Computed values

glassy Hf0.67Lu0.33O1.035N0.533 was studied in r²SCAN+rVV10 (remark: a learned potential made the glass), where its density equals 9.833 g/cm3, its Young's modulus E equals 146 GPa, its average cation coordination equals 5.91, its mean nearest-neighbour bond distance equals 2.169 Å and its energy of formation ΔEf equals -3.02 eV per atom. Within r²SCAN+rVV10, glassy 52ZnO–21GeO2–20WO3–7SiO2 (mol%) (remark: a learned potential made the glass) is found to have a density of 5.371 g/cm3, a Young's modulus E of 68.5 GPa, an average cation coordination of 4.45, a mean nearest-neighbour bond distance of 1.886 Å and an energy of formation ΔEf of -1.94 eV per atom. Within r²SCAN+rVV10, amorphous La65Nb29Hf6 oxide (remark: a learned potential made the glass) is found to have a density of 6.102 g/cm3, a Young's modulus E of 82.7 GPa, an average cation coordination of 6.72, a mean nearest-neighbour bond distance of 2.351 Å and an energy of formation ΔEf of -3.53 eV per atom. glassy Ge15Se50Te35 was studied in r²SCAN+rVV10 (remark: a learned potential made the glass), where its density equals 4.802 g/cm3, its Young's modulus E equals 15.1 GPa, its ⟨CN⟩ equals 2.36, its mean nearest-neighbour bond distance equals 2.512 Å and its energy of formation ΔEf equals -0.0378 eV per atom. Within r²SCAN+rVV10, glassy 90.1SiO2–9.9P2O5 (mol%) (remark: a learned potential made the glass) is found to have a density of 2.310 g/cm3, a Young's modulus E of 62.3 GPa, an average cation coordination of 4.03, a mean nearest-neighbour bond distance of 1.609 Å and an energy of formation ΔEf of -2.81 eV per atom. glassy 50ZrO2–39PbO–11TiO2 (mol%) was studied in r²SCAN+rVV10 (remark: a learned potential made the glass), where its density equals 6.599 g/cm3, its Young's modulus E equals 73.9 GPa, its average cation coordination equals 5.72, its mean nearest-neighbour bond distance equals 2.220 Å and its energy of formation ΔEf equals -2.88 eV per atom. amorphous B50Si50 oxynitride with 10% N was studied in r²SCAN+rVV10 (remark: a learned potential made the glass), where its density equals 2.136 g/cm3, its Young's modulus E equals 46.1 GPa, its average cation coordination equals 3.46, its mean nearest-neighbour bond distance equals 1.526 Å and its energy of formation ΔEf equals -2.54 eV per atom. glassy Al0.45Si0.3Y0.25O1.37N0.187 was studied in r²SCAN+rVV10 (remark: a learned potential made the glass), where its density equals 3.576 g/cm3, its Young's modulus E equals 125 GPa, its average cation coordination equals 4.83, its mean nearest-neighbour bond distance equals 1.952 Å and its energy of formation ΔEf equals -3.06 eV per atom.